DFT-r2SCAN gives La4As3Se [No. 65] a density of 6.06 g/cm³, an energy above competing phases of 1 meV/atom, a cohesive energy of 5.35 eV/atom and a states at Fermi level of 0.26 per eV per atom. DFT-r2SCAN gives TaAu3 [No. 139] a density of 18.58 g/cm³, an energy above competing phases of 102 meV/atom, a cohesive energy of 4.53 eV/atom and a states at Fermi level of 0.35 per eV per atom. r2SCAN+rVV10 predicts that PrNd6Se8 [No. 225] has a density of 6.50 g/cm³, an energy above competing phases of 2 meV/atom and a states at Fermi level of 0.35 per eV per atom. r2SCAN+rVV10 gives Mg3Al2Se6 [No. 166] a density of 4.01 g/cm³, an energy above competing phases of 13 meV/atom and a cohesive energy of 3.91 eV/atom. DFT-r2SCAN predicts that wolframite InTaO4 has a density of 8.23 g/cm³, an energy above competing phases of -58 meV/atom and a cohesive energy of 6.25 eV/atom. r2SCAN+rVV10 predicts that Ti3GeO8 [No. 21] has a density of 4.29 g/cm³, an energy above competing phases of 39 meV/atom and a cohesive energy of 6.44 eV/atom. DFT-r2SCAN predicts that B2 MgAg [No. 221] has a density of 6.11 g/cm³, an energy above competing phases of -30 meV/atom, a cohesive energy of 2.51 eV/atom and a states at Fermi level of 0.27 per eV per atom. As measured, it has a density of 6.111 g/cm³ (beta', single crystal, 77 K). DFT-r2SCAN gives Al2PN [No. 164] a density of 2.61 g/cm³ and a cohesive energy of 4.64 eV/atom.